Simulation summary

SrPdAsP in Amm2
functional: r2SCAN+rVV10
formation energy per atom: -0.92 eV atom⁻¹

ordered Ta$_{0.5}$Nb$_{0.5}$Tc in Fm$\bar{3}$m
functional: r2SCAN
formation energy per atom: -0.50 eV atom⁻¹

In$_{3}$CrO$_{6}$ in R3
functional: r2SCAN+U
formation energy per atom: -2.01 eV atom⁻¹

Ti$_{2}$Ag$_{2}$Al in I4/mmm
functional: PBEsol
formation energy per atom: -0.17 eV atom⁻¹

TaSeS in R3m
functional: rev-vdW-DF2
formation energy per atom: -0.97 eV atom⁻¹

Ba$_{2}$SnPoO$_{6}$ in Fm$\bar{3}$m
functional: HSE06
formation energy per atom: -1.99 eV atom⁻¹

Pd$_{3}$Pt$_{5}$P in Cmcm
functional: r2SCAN
formation energy per atom: -0.21 eV atom⁻¹

cubic elpasolite Cs$_{2}$KYF$_{6}$
functional: HSE06
formation energy per atom: -3.46 eV atom⁻¹

TlIr$_{2}$O$_{4}$ in P2/m
functional: vdW-DF3-opt2
formation energy per atom: -0.70 eV atom⁻¹

Co3B in Pnma
functional: r2SCAN
formation energy per atom: -0.11 eV atom⁻¹

CdZn(CO$_{3}$)$_{2}$ in P$\bar{1}$
functional: r2SCAN
formation energy per atom: -1.53 eV atom⁻¹

MgGa(CN2)N in P3m1
functional: r2SCAN
formation energy per atom: -0.51 eV atom⁻¹